Simulation summary

| Formula | Symmetry | Theory | Remark | Result |
|---|---|---|---|---|
| Fm3̄m Cu (110) on a Fm3̄m K₂Se (110) substrate, coincidence cell 3 | - | r2SCAN+rVV10 with HSE06 band edges | this method failed a lab check: a barrier's change between two metals on one substrate | electron barrier 0.442 eV; hole barrier 2.52 eV |
| Si (001) contacted by TaB₂ | - | r2SCAN with HSE06 band edges | this method failed a lab check: a barrier's change between two nitrides or other such compounds on Si or Ge | electron barrier 0.445 eV; hole barrier 0.674 eV |
| film of P6₃mc PbI₂ (0001) [4H polytype] on Pnma Sb₂S₃ (100) | - | r2SCAN+rVV10 | - | work of separation 0.179 J/m²; shortest distance across 3.74 Å; interface dipole -0.0716 eV |
| orthorhombic CdP₂ | - | HSE06 hybrid DFT | - | complexity factor of the holes in HSE06 2.2; hole mass in HSE06, in the lightest direction 0.48 mₑ; hole mass in HSE06, in the heaviest direction 1.34 mₑ; least vertical distance from the holes' band to the next, near its edge, in HSE06 0.08 eV; assured complexity factor of the holes in HSE06 2.2; assured density-of-states mass of the holes in HSE06 1.04 mₑ |
| P4mm BaTiO₃ (100)/R3̄m KYS₂ (0001) heterojunction, coincidence cell 3 | - | r2SCAN+rVV10 with HSE06 band edges | - | valence offset (film less substrate) -2.48 eV; conduction offset (film less substrate) -2.45 eV |
| P1̄ Bi₄O₇ (010)/Fd3̄m Ge (111) heterojunction | - | r2SCAN+rVV10 with HSE06 band edges | - | valence offset (film less substrate) -0.864 eV; conduction offset (film less substrate) 0.556 eV |
| film of I4/mmm K₂MgH₄ (001) on Fd3̄m Si (110), coincidence cell 2 | - | r2SCAN+rVV10 | - | work of separation 0.202 J/m²; shortest distance across 3.25 Å; interface dipole -1.20 eV |
| film of Immm Ti₃B₄ (001) on P6₃/mmc WS₂ (0001) | - | r2SCAN+rVV10 | - | shortest distance across 2.43 Å; interface dipole -0.801 eV |
| film of P6̄m2 TaN (112̄0) on R3̄m Ba₃P₂O₈ (0001) | - | r2SCAN+rVV10 | this method failed a lab check: work of separation | work of separation 1.29 J/m² |
| CdS (101̄0) contacted by La | - | r2SCAN meta-GGA | - | interface energy -4.66 J/m² |
| P63/mmc Ti(0001) on R-3m Ba3V2O8(0001) | - | r2SCAN+rVV10 | this method failed a lab check: work of separation | work of separation 1.41 J/m² |
| film of P2/c MgWO₄ (010) on I4̄2d CuInS₂ (101), coincidence cell 2 | - | r2SCAN+rVV10 | - | work of separation 0.469 J/m²; shortest distance across 2.09 Å; interface dipole -0.578 eV |
| R3̄m LaCuO₂ (011̄2)/Fm3̄m RbI (100) heterojunction | - | r2SCAN+rVV10 with HSE06 band edges | - | valence offset (film less substrate) 0.783 eV; conduction offset (film less substrate) -0.00640 eV |
| film of Fm3̄m Pt (111) on Pnma Co₂Si (001) | - | r2SCAN+rVV10 | - | work of separation 4.38 J/m²; shortest distance across 2.37 Å; contact potential 1.09 eV |
| AlGaP (Al content 31.25%)/AlAsP (P content 68.75%) interface, (001) orientation, at the in-plane lattice constant of Al₀.₅₆₂₅Ga₀.₄₃₇₅P | - | HSE06 with spin–orbit coupling | - | electron barrier from the first layer into the second -0.384 eV; hole barrier from the first layer into the second 0.135 eV; theoretical first layer's gap 2.22 eV; theoretical second layer's gap 1.97 eV |
| TcCoGa | I4mm, tetragonal | r2SCAN meta-GGA | - | net moment 0.43 μB per atom |
| Ag (111)/Sr-terminated SrSnO₃ (010) stack | - | r2SCAN+rVV10 | - | spacing 2.75 Å |
| Immm RbO(001) on F-43m BAs(110) | - | r2SCAN+rVV10 | - | work of separation 0.450 J/m²; shortest distance across 3.50 Å; interface dipole -3.32 eV |
| Cmc2₁ K₂S₃ (110)/I4̄2d MgGeAs₂ (100) heterojunction | - | r2SCAN+rVV10 with HSE06 band edges | - | valence offset (film less substrate) -0.800 eV; conduction offset (film less substrate) 0.0541 eV |
| film of Fm3̄m Al (110) on P6₃/m Si₃N₄ (101̄0), coincidence cell 3 | - | r2SCAN+rVV10 | this method failed a lab check: work of separation | work of separation 2.43 J/m² |
| MoTe₂/BiClTe bilayer | - | r2SCAN+rVV10 | - | binding energy 14.0 meV/Å²; spacing 3.80 Å; interface dipole -0.0108 eV |
| Cd on amorphous Al2O3 | - | r2SCAN with HSE06 band edges | a learned potential made the glass; doubtful | hole barrier 4.58 eV |
| film of Fm3̄m Rh (110) on P2₁/c Sr₂B₂O₅ (001) | - | r2SCAN+rVV10 | this method failed a lab check: work of separation | work of separation 1.60 J/m² |
| film of Immm Nb₃B₄ (001) on I4/mcm Mo₅Si₃ (110), coincidence cell 4 | - | r2SCAN+rVV10 | - | work of separation 4.38 J/m²; shortest distance across 2.41 Å; contact potential -0.323 eV |
| P63/mmc BN(0001) on Cmcm BaPdS2(010) | - | r2SCAN+rVV10 with HSE06 band edges | - | valence offset (film less substrate) -2.65 eV; conduction offset (film less substrate) 1.67 eV |
| Co3Cr on amorphous ZrO2 | - | r2SCAN meta-GGA | a learned potential made the glass; this method failed a lab check: effective work function on HfO₂ | effective work function 4.35 eV |
| ZrNBr/SnS₂ bilayer | - | HSE06 with r2SCAN's spin-orbit shift | - | theoretical lower sheet's gap 2.46 eV; theoretical upper sheet's gap 2.58 eV |
| film of P6₃/mmc Hf (0001) on Pmc2₁ AlInN₂ (010) [wurtzite (10-10)] | - | r2SCAN+rVV10 | - | shortest distance across 2.02 Å; interface dipole 0.320 eV |
| P63/mmc NbSe2(0001) on P4mm BaTiO3(100) | - | r2SCAN+rVV10 | this method failed a lab check: work of separation | work of separation 0.573 J/m² |
| ZrN (100)/ML Bi₂Te₃ | - | r2SCAN+rVV10 | - | unrelaxed work of separation 1.17 J/m²; spacing 2.98 Å; work function of the contact 2.17 eV; change of vacuum level on adding the sheet 1.86 eV |
| F-43m CdS(111)A on Fm-3m Mg2Sn(111) | - | r2SCAN+rVV10 | - | work of separation 1.03 J/m²; shortest distance across 2.52 Å; interface dipole 0.503 eV |
| Co (0001)/La₂SiO₅ (1̄01) stack | - | r2SCAN+rVV10 | - | spacing 1.76 Å |